Computed values

crystal, space group, system, functional, remark, result
aqueous cleavage of the B-O bond of B(OH)2-OSi(OH)3 (a cluster model of borosilicate glass) by water (helped by H2PO4⁻), -, "3 further explicit waters, etchant at 1 mol/L, associative path", ωB97M-V/SMD//B3LYP-D4, this method missed its lab check, "electronic energy change on forming the reactant complex from the isolated reactants -61.3 kJ mol⁻¹; relative electronic energy of TS1 (B–O bond forming, separated reactants = 0) -39.2 kJ mol⁻¹; Eel(INT1, adduct) − Eel(separated reactants) -49.8 kJ mol⁻¹; electronic energy of the second saddle point (H transfer) relative to the separated-reactant asymptote -37.6 kJ mol⁻¹; ΔEel(separated reactants → adduct IM2) -39.7 kJ mol⁻¹; E_elec of the B–O cleavage/H-transfer transition state TS3 relative to the sum of the isolated reactant energies -25.4 kJ mol⁻¹"
amorphous InGaZnO4, -, "Ga atom (with a share of the trapped electrons; neighbours O at 1.89, 1.89 and 1.91 Å; nearest metal Zn at 2.40 Å; 2.42 Å from the defect) at an O vacancy holding one H (charge -1; as H on metal; the missing O was bonded to 2 Ga and 2 Zn; nearest metals Zn at 2.0 Å, Ga at 2.0 Å, Zn at 2.0 Å, Ga at 2.4 Å and Zn at 3.3 Å)", r²SCAN ΔSCF, "not checked against measurements; a learned potential made the glass; metals trap two of the electrons, and in HSE06 such forms are almost never as stable as charge +1; without the cell's charged background, about 0.2 eV higher per unit of positive charge", XPS chemical shift ΔEb of the Ga 2p level relative to its mean in the defect-free film -0.56 eV
"vacancy-compensated Mg-doped Pca2₁ ZrO2, Mg on 3.12% of cation sites and vacancies on 1.56% of O sites", -, "(111) film at -1% biaxial strain, one quasi-random Zr31MgO63 cell, single domain, axis 1 the long one and 3 along the polarization as counted from fluorite", DFT (PBEsol), not checked against measurements, elastic modulus C11 370 GPa; elastic modulus C22 370 GPa; elastic modulus C33 363 GPa; elastic modulus C23 128 GPa; elastic modulus C13 119 GPa; elastic modulus C12 151 GPa
crystalline HfF4, C2/c, "etch reaction HfF4(s) + 2 H(Me2amd)(g) → HfF2(Me2amd)2(g) + 2 HF(g) (Me2amd = N,N'-dimethylacetamidinate)", rev-vdW-DF2//r²SCAN+rVV10, only r2SCAN+rVV10 has a lab check's verdict, total reaction energy per atom removed 2.69 eV
clean RuAl(110), -, "surface Al atom (bonded to 6 Ru and 4 Al, and to Ta of the adsorbate; 0.1 Å below the adsorbate-free surface's top heavy atom; one of 2 alike) beside intact adsorbed Ta(NMe2)5, coverage 1.00 per nm²", r²SCAN ΔSCF on r²SCAN+rVV10 geometries, "its lab check passed, but had no case like this; its calibration, in a metal, may not carry over; at best metastable, as a reacted form is lower", "binding energy of the Al 2p3/2 photoemission line (zero at the Fermi level, calibrated using one measured line) 71.69 eV"
TiCl_ads + H_ads -> Ti_ads + HCl_ads on Al3Ti(110) (Al-terminated), -, -, harmonic transition-state theory on r²SCAN+rVV10//rev-vdW-DF2, the same calculation in rev-vdW-DF2 missed its lab check on barriers; a lower minimum lies just before the saddle, log10 of the forward rate constant in site⁻¹ s⁻¹ at 200 °C and unit coverages -12.7; log10 of the forward rate constant in site⁻¹ s⁻¹ at 300 °C and unit coverages -8.1; log10 of the forward rate constant in site⁻¹ s⁻¹ at 400 °C and unit coverages -4.9
amorphous HfO2 film surface carrying 6.7 fluorine atoms per nm², -, "ligand transfer F* + HCl → Cl* + HF, which hands Cl to a top Hf atom (originally bonded to 5 F and 1 O), 1.19 nm² cell", transition-state theory on rev-vdW-DF2//r²SCAN+rVV10, "r2SCAN+rVV10 missed its lab check on barriers; a lower path may exist; a more strongly bound state lies off this path; one patch of a glass that a learned potential made; the barrier may be largely the molecule's release from another site; the products lie above the transition state; the surface is metastable, as it has a lower form", "lg(k/s⁻¹) at 150 °C, reactant already adsorbed 5.9; lg(k/s⁻¹) at 250 °C, reactant already adsorbed 7.3; lg(k/s⁻¹) at 350 °C, reactant already adsorbed 8.2"
TiSi2, Fddd, "0.2 at.% excess Si, with a the shortest axis and c the longest", r²SCAN + transition-state theory with r²SCAN vibrations, this method missed its lab check on diffusion in compounds; leaves out a mechanism that could be faster; a lower path may exist, "diffusion activation energy Q of Ti along [100] for net transport, not tracer diffusion, at 300 °C 4.30 eV; log₁₀(Da / cm² s⁻¹) for net Ti transport at 100 °C (non-tracer) -60.5; log₁₀(Da / cm² s⁻¹) for net Ti transport at 300 °C (non-tracer) -40.3; log₁₀(Da / cm² s⁻¹) for net Ti transport at 400 °C (non-tracer) -34.7; D0 of Ti along the a axis for net transport (not tracer diffusion) 0.003 cm²/s; Va of D_Ti parallel to the a-axis (net-transport diffusivity, not tracer) 1.31 atomic volumes"
charge-compensated Nb-doped polar orthorhombic Hf0.5Zr0.5O2 (Pca2_1) with Nb on 12.5% and vacancies on 3.12% of the cation sites, -, "stress-free, one quasi-random Zr14Hf13Nb4O64 cell", DFT (PBEsol), not checked against measurements, BH 179 GPa; arithmetic mean of the Voigt and Reuss shear moduli 97 GPa
Mo3Al, Pm-3n, "freestanding NW (wire axis ∥ [100], D = 0.48 nm), 6 atoms per repeat, as Al2Mo4", r2SCAN meta-GGA, this method missed its lab check on elements' work functions, WF 3.91 eV
Si0.5Ge0.5(100)(2×1) surface with one hydrogen atom bonded to each end of every dimer, -, "surface Si atom (bonded to H, Si and Ge, and to C of the adsorbate; 0.1 Å below the adsorbate-free surface's top heavy atom) beside intact adsorbed 1,3-dimethylimidazol-2-ylidene, coverage 0.82 per nm²", r²SCAN ΔSCF on r²SCAN+rVV10 geometries, "one random arrangement of the alloy; at best metastable, as a reacted form is lower; a bond of the surface opens", "Si 2p3/2 core-electron binding energy (CEBE) from the adsorbate-free substrate's vacuum level on a scale anchored to one measured line 104.94 eV; EB(Si 2p3/2) − EB(substrate Si 2p3/2) 0.98 eV; initial-state part of BE(Si 2p3/2) − BE(substrate Si 2p3/2) 0.59 eV; Si 2p3/2 XPS shift due to final-state effects, measured from the substrate's own peak 0.39 eV"
2H-MoTe2, P6_3/mmc, B replacing Te, HSE06 hybrid DFT, -, "spectral width of the emission at T = 300 K (e⁻ capture, initial q = 0) 0.21 eV"